First-principles data

Q: What does PBEsol give for rhombohedral MnAgS2 in No. 160 (using the AgMnSe2 cell parameters)?
A: The density of electronic states g(E) within roughly 0.2 eV on either side of the Fermi level is 0.433 states/eV per atom, the average band velocity magnitude at E_F is 2.842 10⁵ m/s, the DOS spin polarization near E_F is 96.10 %, the maximum local spin moment is 3.787 μB, the magnetocrystalline anisotropy energy (MAE, easy axis positive) is 0.006 meV/atom and the K_MCA (> 0 for an easy axis) is 0.047 MJ/m³.

Q: What does r²SCAN give for cubic AsTe in No. 225?
A: The density of electronic states g(E) within roughly 0.2 eV on either side of the Fermi level is 0.480 states/eV per atom and the average band velocity magnitude at E_F is 15.94 10⁵ m/s.

Q: What does SCAN+rVV10 give for hexagonal V4C2InSn in No. 187 (remark: doubtful: the average over energy may be far from the value at the Fermi level itself, and can even change the other way)?
A: The density of electronic states g(E) within roughly 0.2 eV on either side of the Fermi level is 0.733 states/eV per atom.

Q: What does HSE06+D3(BJ) give for trigonal Zr3SSe3Te2 in No. 156 ((0001) plane strained biaxially by -1.2%)?
A: The density of electronic states g(E) within roughly 0.2 eV on either side of the Fermi level is 0.136 states/eV per atom.

Q: What does LDA give for rhombohedral Ga2In2AsSb3 in No. 166 (-2.25% uniaxial deformation along [0001], cell otherwise fixed) (remark: doubtful)?
A: The density of electronic states g(E) within roughly 0.2 eV on either side of the Fermi level is 0.582 states/eV per atom.

Q: What does GAM give for rhombohedral GaSb2Se in No. 160?
A: The density of electronic states g(E) within roughly 0.2 eV on either side of the Fermi level is 0.414 states/eV per atom and the average band velocity magnitude at E_F is 5.285 10⁵ m/s.

Task: estimate the PBEsol result for hexagonal AlZnY in No. 194 ((0001) plane strained biaxially by -2.4%) (remark: doubtful: the average over energy may be far from the value at the Fermi level itself, and can even change the other way).
Answer: density of electronic states g(E) within roughly 0.2 eV on either side of the Fermi level 0.566 states/eV per atom

Q: What does r²SCAN+rVV10 give for Ti4Ni3 in P6/mmm?
A: The density of electronic states g(E) within roughly 0.2 eV on either side of the Fermi level is 0.951 states/eV per atom.

Task: estimate the HSE06 result for CoPtGeSi in Pmc21.
Answer: density of electronic states g(E) within roughly 0.2 eV on either side of the Fermi level 0.114 states/eV per atom

Q: What does HSE06 give for Sc4IrAu2Zn in R-3m (on the lattice of Sc4IrCu2Zn)?
A: The density of electronic states g(E) within roughly 0.2 eV on either side of the Fermi level is 0.487 states/eV per atom.

Task: estimate the LDA result for rhombohedral BiHfMg2O6 in No. 146 ((0001) plane strained biaxially by -1.2%).
Answer: density of electronic states g(E) within roughly 0.2 eV on either side of the Fermi level 0.478 states/eV per atom

Task: estimate the PBEsol+U result for tetragonal Au2LaSi2 in No. 129.
Answer: density of electronic states g(E) within roughly 0.2 eV on either side of the Fermi level 0.295 states/eV per atom